| formula | space group | functional | result |
|---|---|---|---|
| PtC | Fm-3m | DFT-r2SCAN | degree of current spin polarization (negative when minority-spin dominated) 0.00 %; minimum plasma frequency over all directions 8.41 eV; highest Drude plasma frequency along any direction 8.41 eV; electron mean free path–resistivity product λρ_0 6.0 10⁻¹⁶ Ω m²; ρλ along the best axis 6.0 10⁻¹⁶ Ω m²; ρλ along the worst axis 6.0 10⁻¹⁶ Ω m² |
| ScTiB4 | #191 | DFT-r2SCAN | degree of current spin polarization (negative when minority-spin dominated) 0.00 %; minimum plasma frequency over all directions 5.15 eV; highest Drude plasma frequency along any direction 5.42 eV; electron mean free path–resistivity product λρ_0 11.3 10⁻¹⁶ Ω m²; ρλ along the best axis 10.9 10⁻¹⁶ Ω m²; ρλ along the worst axis 12.3 10⁻¹⁶ Ω m² |
| CoScI | F-43m | DFT-r2SCAN | degree of current spin polarization (negative when minority-spin dominated) 48 %; minimum plasma frequency over all directions 3.72 eV; highest Drude plasma frequency along any direction 3.72 eV; electron mean free path–resistivity product λρ_0 13.5 10⁻¹⁶ Ω m²; ρλ along the best axis 13.5 10⁻¹⁶ Ω m²; ρλ along the worst axis 13.5 10⁻¹⁶ Ω m² |
| CuAu2Zn3 | #123 | DFT-r2SCAN | degree of current spin polarization (negative when minority-spin dominated) 0.00 %; minimum plasma frequency over all directions 7.73 eV; highest Drude plasma frequency along any direction 8.64 eV; electron mean free path–resistivity product λρ_0 9.5 10⁻¹⁶ Ω m²; ρλ along the best axis 8.9 10⁻¹⁶ Ω m²; ρλ along the worst axis 11.2 10⁻¹⁶ Ω m² |
| CsHo2Te3 | #187 | DFT-r2SCAN | degree of current spin polarization (negative when minority-spin dominated) -1 %; minimum plasma frequency over all directions 0.67 eV; highest Drude plasma frequency along any direction 2.79 eV; electron mean free path–resistivity product λρ_0 45.3 10⁻¹⁶ Ω m²; ρλ along the best axis 31.5 10⁻¹⁶ Ω m²; ρλ along the worst axis 386.7 10⁻¹⁶ Ω m² |
| KMoO2F | P3121 | r2SCAN+rVV10 | degree of current spin polarization (negative when minority-spin dominated) 98 %; rms Fermi velocity 3.00 10⁵ m/s; minimum plasma frequency over all directions 1.20 eV; electron mean free path–resistivity product λρ_0 88.8 10⁻¹⁶ Ω m²; ρλ along the best axis 83.2 10⁻¹⁶ Ω m²; ρλ along the worst axis 102.8 10⁻¹⁶ Ω m² |
| Rb3KBi4O12 | #123 | DFT-r2SCAN | degree of current spin polarization (negative when minority-spin dominated) 0.00 %; minimum plasma frequency over all directions 2.47 eV; highest Drude plasma frequency along any direction 2.50 eV; electron mean free path–resistivity product λρ_0 34.1 10⁻¹⁶ Ω m²; ρλ along the best axis 32.8 10⁻¹⁶ Ω m²; ρλ along the worst axis 37.1 10⁻¹⁶ Ω m² |
| Lu2Rh3Al9 | #63 | DFT-r2SCAN | degree of current spin polarization (negative when minority-spin dominated) 0.00 %; minimum plasma frequency over all directions 2.45 eV; highest Drude plasma frequency along any direction 3.87 eV; electron mean free path–resistivity product λρ_0 22.0 10⁻¹⁶ Ω m²; ρλ along the best axis 17.2 10⁻¹⁶ Ω m²; ρλ along the worst axis 38.8 10⁻¹⁶ Ω m² |
| delta-tungsten mononitride | #187 | DFT-r2SCAN | degree of current spin polarization (negative when minority-spin dominated) 0.00 %; minimum plasma frequency over all directions 8.43 eV; highest Drude plasma frequency along any direction 8.79 eV; electron mean free path–resistivity product λρ_0 5.2 10⁻¹⁶ Ω m²; ρλ along the best axis 5.1 10⁻¹⁶ Ω m²; ρλ along the worst axis 5.3 10⁻¹⁶ Ω m² |
| Hf5Te4 | #87 | DFT-r2SCAN | degree of current spin polarization (negative when minority-spin dominated) 0.00 %; minimum plasma frequency over all directions 2.68 eV; highest Drude plasma frequency along any direction 2.71 eV; electron mean free path–resistivity product λρ_0 24.0 10⁻¹⁶ Ω m²; ρλ along the best axis 23.4 10⁻¹⁶ Ω m²; ρλ along the worst axis 24.3 10⁻¹⁶ Ω m² |
| Th2Te3 | #62 | r2SCAN+rVV10 | degree of current spin polarization (negative when minority-spin dominated) 0.00 %; rms Fermi velocity 1.82 10⁵ m/s; minimum plasma frequency over all directions 0.93 eV; electron mean free path–resistivity product λρ_0 74.2 10⁻¹⁶ Ω m²; ρλ along the best axis 46.9 10⁻¹⁶ Ω m²; ρλ along the worst axis 127.0 10⁻¹⁶ Ω m² |
| Ge4S5 | Immm | r2SCAN+rVV10 | degree of current spin polarization (negative when minority-spin dominated) 0.00 %; rms Fermi velocity 5.32 10⁵ m/s; minimum plasma frequency over all directions 3.22 eV; electron mean free path–resistivity product λρ_0 20.7 10⁻¹⁶ Ω m²; ρλ along the best axis 17.4 10⁻¹⁶ Ω m²; ρλ along the worst axis 25.3 10⁻¹⁶ Ω m² |
| MgAg2Sb | #139 | DFT-r2SCAN | degree of current spin polarization (negative when minority-spin dominated) 0.00 %; minimum plasma frequency over all directions 4.98 eV; highest Drude plasma frequency along any direction 7.06 eV; electron mean free path–resistivity product λρ_0 16.1 10⁻¹⁶ Ω m²; ρλ along the best axis 11.6 10⁻¹⁶ Ω m²; ρλ along the worst axis 19.9 10⁻¹⁶ Ω m² |
| ScPb3 | Pm-3m | DFT-r2SCAN | degree of current spin polarization (negative when minority-spin dominated) 0.00 %; minimum plasma frequency over all directions 6.58 eV; highest Drude plasma frequency along any direction 6.58 eV; electron mean free path–resistivity product λρ_0 10.1 10⁻¹⁶ Ω m²; ρλ along the best axis 10.1 10⁻¹⁶ Ω m²; ρλ along the worst axis 10.1 10⁻¹⁶ Ω m² |
| Sc3V5N | #123 | DFT-r2SCAN | degree of current spin polarization (negative when minority-spin dominated) 0.00 %; minimum plasma frequency over all directions 1.46 eV; highest Drude plasma frequency along any direction 2.40 eV; electron mean free path–resistivity product λρ_0 22.1 10⁻¹⁶ Ω m²; ρλ along the best axis 17.7 10⁻¹⁶ Ω m²; ρλ along the worst axis 43.3 10⁻¹⁶ Ω m² |
| CuZn3Ga2 | #123 | DFT-r2SCAN | degree of current spin polarization (negative when minority-spin dominated) 0.00 %; minimum plasma frequency over all directions 8.97 eV; highest Drude plasma frequency along any direction 10.68 eV; electron mean free path–resistivity product λρ_0 7.0 10⁻¹⁶ Ω m²; ρλ along the best axis 6.4 10⁻¹⁶ Ω m²; ρλ along the worst axis 8.6 10⁻¹⁶ Ω m² |
| HfPo | P4/nmm | r2SCAN+D4 | degree of current spin polarization (negative when minority-spin dominated) 12 %; rms Fermi velocity 2.64 10⁵ m/s; plasma frequency ω_p along a 2.57 eV; plasma energy along the b direction 2.57 eV; ω_p (E ∥ c) 1.80 eV; minimum plasma frequency over all directions 1.80 eV |
| CsCl-type ScCu | - | DFT-r2SCAN | degree of current spin polarization (negative when minority-spin dominated) 0.00 %; minimum plasma frequency over all directions 5.60 eV; highest Drude plasma frequency along any direction 5.60 eV; electron mean free path–resistivity product λρ_0 9.3 10⁻¹⁶ Ω m²; ρλ along the best axis 9.3 10⁻¹⁶ Ω m²; ρλ along the worst axis 9.3 10⁻¹⁶ Ω m² |
| filled skutterudite LaFe4P12 | - | DFT-r2SCAN | degree of current spin polarization (negative when minority-spin dominated) 0.00 %; minimum plasma frequency over all directions 1.63 eV; highest Drude plasma frequency along any direction 1.63 eV; electron mean free path–resistivity product λρ_0 36.6 10⁻¹⁶ Ω m²; ρλ along the best axis 36.6 10⁻¹⁶ Ω m²; ρλ along the worst axis 36.6 10⁻¹⁶ Ω m² |
| ScTiN2 | R-3m | DFT-r2SCAN | degree of current spin polarization (negative when minority-spin dominated) 0.00 %; minimum plasma frequency over all directions 5.59 eV; highest Drude plasma frequency along any direction 5.74 eV; electron mean free path–resistivity product λρ_0 9.9 10⁻¹⁶ Ω m²; ρλ along the best axis 9.9 10⁻¹⁶ Ω m²; ρλ along the worst axis 9.9 10⁻¹⁶ Ω m² |
| ThZr2Pd | #63 | DFT-r2SCAN | degree of current spin polarization (negative when minority-spin dominated) 0.00 %; minimum plasma frequency over all directions 2.48 eV; highest Drude plasma frequency along any direction 4.14 eV; electron mean free path–resistivity product λρ_0 13.5 10⁻¹⁶ Ω m²; ρλ along the best axis 9.5 10⁻¹⁶ Ω m²; ρλ along the worst axis 24.8 10⁻¹⁶ Ω m² |
| D022-TiGa3 | I4/mmm | DFT-r2SCAN | degree of current spin polarization (negative when minority-spin dominated) 0.00 %; minimum plasma frequency over all directions 4.49 eV; highest Drude plasma frequency along any direction 4.98 eV; electron mean free path–resistivity product λρ_0 14.3 10⁻¹⁶ Ω m²; ρλ along the best axis 13.9 10⁻¹⁶ Ω m²; ρλ along the worst axis 15.1 10⁻¹⁶ Ω m² |
| Si6P | Pnma | DFT-r2SCAN | degree of current spin polarization (negative when minority-spin dominated) 0.00 %; minimum plasma frequency over all directions 2.87 eV; highest Drude plasma frequency along any direction 5.32 eV; electron mean free path–resistivity product λρ_0 22.5 10⁻¹⁶ Ω m²; ρλ along the best axis 14.4 10⁻¹⁶ Ω m²; ρλ along the worst axis 38.2 10⁻¹⁶ Ω m² |
| Cu12Al3Si4 | #220 | DFT-r2SCAN | degree of current spin polarization (negative when minority-spin dominated) 0.00 %; minimum plasma frequency over all directions 3.35 eV; highest Drude plasma frequency along any direction 3.35 eV; electron mean free path–resistivity product λρ_0 19.0 10⁻¹⁶ Ω m²; ρλ along the best axis 19.0 10⁻¹⁶ Ω m²; ρλ along the worst axis 19.0 10⁻¹⁶ Ω m² |
| IrSi2 | #225 | DFT-r2SCAN | degree of current spin polarization (negative when minority-spin dominated) 0.00 %; minimum plasma frequency over all directions 6.54 eV; highest Drude plasma frequency along any direction 6.54 eV; electron mean free path–resistivity product λρ_0 10.6 10⁻¹⁶ Ω m²; ρλ along the best axis 10.6 10⁻¹⁶ Ω m²; ρλ along the worst axis 10.6 10⁻¹⁶ Ω m² |
| SrCa3Al2Ge2O12 | #6 | r2SCAN+rVV10 | degree of current spin polarization (negative when minority-spin dominated) -84 %; rms Fermi velocity 2.32 10⁵ m/s; minimum plasma frequency over all directions 2.19 eV; electron mean free path–resistivity product λρ_0 25.3 10⁻¹⁶ Ω m²; ρλ along the best axis 23.8 10⁻¹⁶ Ω m²; ρλ along the worst axis 27.3 10⁻¹⁶ Ω m² |
| Ta2NbRu3 | #51 | DFT-r2SCAN | degree of current spin polarization (negative when minority-spin dominated) 0.00 %; minimum plasma frequency over all directions 2.60 eV; highest Drude plasma frequency along any direction 5.05 eV; electron mean free path–resistivity product λρ_0 13.1 10⁻¹⁶ Ω m²; ρλ along the best axis 9.8 10⁻¹⁶ Ω m²; ρλ along the worst axis 33.3 10⁻¹⁶ Ω m² |
| In3Se4 | #166 | r2SCAN+rVV10 | degree of current spin polarization (negative when minority-spin dominated) 0.00 %; rms Fermi velocity 8.81 10⁵ m/s; minimum plasma frequency over all directions 1.21 eV; electron mean free path–resistivity product λρ_0 38.4 10⁻¹⁶ Ω m²; ρλ along the best axis 26.8 10⁻¹⁶ Ω m²; ρλ along the worst axis 276.8 10⁻¹⁶ Ω m² |
| ScZr3N | #221 | DFT-r2SCAN | degree of current spin polarization (negative when minority-spin dominated) 0.00 %; minimum plasma frequency over all directions 3.37 eV; highest Drude plasma frequency along any direction 3.37 eV; electron mean free path–resistivity product λρ_0 13.8 10⁻¹⁶ Ω m²; ρλ along the best axis 13.8 10⁻¹⁶ Ω m²; ρλ along the worst axis 13.8 10⁻¹⁶ Ω m² |
| Sc2SbTe | #194 | r2SCAN+rVV10 | degree of current spin polarization (negative when minority-spin dominated) 0.00 %; rms Fermi velocity 3.97 10⁵ m/s; minimum plasma frequency over all directions 2.04 eV; electron mean free path–resistivity product λρ_0 20.1 10⁻¹⁶ Ω m²; ρλ along the best axis 15.9 10⁻¹⁶ Ω m²; ρλ along the worst axis 42.2 10⁻¹⁶ Ω m² |
| HfAlB4 | #191 | DFT-r2SCAN | degree of current spin polarization (negative when minority-spin dominated) 0.00 %; minimum plasma frequency over all directions 5.72 eV; highest Drude plasma frequency along any direction 5.89 eV; electron mean free path–resistivity product λρ_0 12.3 10⁻¹⁶ Ω m²; ρλ along the best axis 12.0 10⁻¹⁶ Ω m²; ρλ along the worst axis 13.0 10⁻¹⁶ Ω m² |
| Au2InGa3 | P-4m2 | DFT-r2SCAN | degree of current spin polarization (negative when minority-spin dominated) 0.00 %; minimum plasma frequency over all directions 7.26 eV; highest Drude plasma frequency along any direction 7.32 eV; electron mean free path–resistivity product λρ_0 11.4 10⁻¹⁶ Ω m²; ρλ along the best axis 11.3 10⁻¹⁶ Ω m²; ρλ along the worst axis 11.5 10⁻¹⁶ Ω m² |